Calculated properties

r²SCAN+SOC predicts that the (100) surface of In2Te (Cmcm) (8.7 Å film) (remark: doubtful: it includes the strain energy of another functional's geometry) has a surface energy γ of 0.3 J/m².
HISS predicts that the (110) face of HfSeTe (F-43m) (11.0 Å film) has a calculated direct gap E_g,dir of 0.796 eV.
HSE06 gives the (11-20) face of PrAlH6 (R-3m) (12.6 Å film) an ionization potential (IP) of 6.2 eV.
MACE-MPA-0 (machine-learned potential) predicts that Ga7AlSiAs7 (P1) (far pair) (remark: doubtful: the cells may differ in a second way, such as a distortion that only some of them made, so their differences needn't come from the stated change) has a binding energy E_b of the defect pair (negative for attraction) of 0.167 eV.